Simulation summary

MACE-MPA-0 (machine-learned potential) run on Sr3Sc4O9 (space group R3) finished: formation energy = -3.39 eV/atom
PET-OMAD-S (machine-learned potential) run on Al2 C1 (space group P63/mmc, #194) (remark: doubtful: it includes the strain energy of another functional's geometry) finished: formation energy = 0.02 eV/atom
LDA run on Zr3InN (space group Pmmm) (remark: doubtful: it includes the strain energy of another functional's geometry) finished: formation energy = -1.08 eV/atom
r2SCAN run on Br6 Rb1 Sc1 Zn1 (space group P312, #149) finished: formation energy = -1.77 eV/atom
r2SCAN run on ScGe2GaSe5 (space group P3m1) (remark: doubtful: it includes the strain energy of another functional's geometry) finished: formation energy = -0.73 eV/atom
r2SCAN run on SrPtSO6 (space group P312) finished: formation energy = -1.44 eV/atom
PBEsol run on Ge1 Se1 Sn3 Te3 (space group Amm2, #38) finished: formation energy = -0.26 eV/atom
PBEsol run on FeGaPb (space group F-43m) (remark: not the ground state) finished: formation energy = 0.35 eV/atom
PET-OMAD-S (machine-learned potential) run on C3 Hf1 Nb1 V1 (space group P-3m1, #164) finished: formation energy = -0.70 eV/atom
PBEsol run on Mg1 Pb4 S3 Se2 (space group Imm2, #44) finished: formation energy = -0.68 eV/atom
MS1 run on Se1 Sn3 Te2 (space group P-3m1, #164) finished: formation energy = -0.28 eV/atom
r2SCAN run on Ag1 In1 O8 Se2 (space group C2/m, #12) finished: formation energy = -0.88 eV/atom
HSE06 run on Ga2 La1 Ni2 (space group I4/mmm, #139) finished: formation energy = -0.55 eV/atom
r2SCAN run on TaCoCuAl (space group Pmm2) finished: formation energy = 0.01 eV/atom
PET-OMat-S (machine-learned potential) run on Ba4CaSc3Sb4 (space group I-42m) finished: formation energy = -0.76 eV/atom
PBEsol run on Ba4 O3 Te1 (space group Pm-3m, #221) finished: formation energy = -1.90 eV/atom
r2SCAN run on Au2 C2 Fe3 Mn1 (space group Pm, #6) finished: formation energy = 0.11 eV/atom
PBEsol run on Hf2 N1 Zn1 (space group R-3m, #166) finished: formation energy = -1.04 eV/atom
SevenNet-l3i5+D3(BJ) (machine-learned potential) run on Al2 Mg2 Se5 (space group P-3m1, #164) finished: formation energy = -1.02 eV/atom
MS2 run on O4 Pb1 Zn2 (space group Fd-3m, #227) (remark: doubtful: it includes the strain energy of another functional's geometry) finished: formation energy = -1.22 eV/atom
LAK run on BaAu2P4 (space group I4/mmm) (remark: doubtful: it includes the strain energy of another functional's geometry) finished: formation energy = -0.36 eV/atom
PBEsol run on In1 La1 O1 Se2 (space group P4/nmm, #129) finished: formation energy = -1.82 eV/atom
PBEsol+D3 run on Au2 Ca1 Mg1 Si1 (space group I-4m2, #119) finished: formation energy = -0.58 eV/atom
HSE06 run on Ga1 Zn2 Zr1 (space group Fm-3m, #225) finished: formation energy = -0.02 eV/atom